{"formula": "tungsten at the Σ5 [001](210) symmetrical tilt grain boundary in fcc rhodium", "case": "substitutional at Rh site, 6.19 solute atoms/nm²", "xc": "r2SCAN", "shortest W-Rh contact [Å]": 2.57, "Bader charge on the tungsten solute [e]": 1.15, "normal expansion relative to the clean grain boundary [Å]": 0.05}